First-principles data

Formula & Space group & Case & Functional & Remark & Formation energy [eV] \\
\hline
hexagonal Ti10Ga3As3 & P-62m & neutral interstitial Ti (Ti_i), 48-atom supercell, elemental reference states & r²SCAN & - & 2.72 \\
orthorhombic Pd6Cu5Ge & Immm & neutral Cu vacancy defect (v_Cu) (next to 8 Pd), 24-atom supercell, elemental reference states & optPBE-vdW & doubtful: it includes the strain energy of another functional's geometry & 0.51 \\
monoclinic Cd4Hg3ZnS8 & Pm & neutral Hg vacancy defect (v_Hg) (site 1 of 3), 32-atom supercell, elemental reference states & BEEF-vdW & doubtful: it includes the strain energy of another functional's geometry & 1.93 \\
rhombohedral Ta2V3Mo & R-3m & neutral Mo-on-vanadium antisite defect (Mo_V), 24-atom supercell, elemental reference states & GGA-PBEsol & - & 0.10 \\
half-Heusler NbIrGe & F-43m & neutral Ir-on-Ge antisite, 48-atom cell, from the pure elements & HSE & doubtful: it includes the strain energy of another functional's geometry & 4.26 \\
cubic AgAuSn & F-43m & neutral interstitial Sn (Sn_i), 24-atom supercell, elemental reference states & AM05 & doubtful: it includes the strain energy of another functional's geometry & 0.46 \\
hexagonal Ba2Sr3In5Sn & P-6m2 & neutral Sr vacancy defect (v_Sr) (14-fold site), 33-atom supercell, elemental reference states & GGA-PBEsol & - & 1.33 \\
monoclinic In2Al2AsSb3 & Pm & neutral As-on-Al antisite defect (As_Al) (next to 1 As and 3 Sb), 32-atom supercell, elemental reference states & r²SCAN & - & 1.77 \\
Ca2RhGeSn & C2/m & neutral Rh vacancy, 30-atom cell, from the pure elements & mBEEF & doubtful: it includes the strain energy of another functional's geometry & 2.39 \\
trigonal In2AlPSb2 & P3m1 & neutral Al-on-In antisite defect (Al_In) (site 4 of 4), 48-atom supercell, elemental reference states & HSE & doubtful: it includes the strain energy of another functional's geometry & -0.44 \\
In3BiTe4 & I4/mmm & neutral Bi-on-In antisite (site 2 of 2), 32-atom cell, from the pure elements & r²SCAN & - & 0.49 \\
trigonal Hf2ZrTiSe8 & P3m1 & neutral Se vacancy defect (v_Se) (site 1 of 8), 36-atom supercell, elemental reference states & PET-OMat-S+D3(BJ) (machine-learned potential) & - & 3.35 \\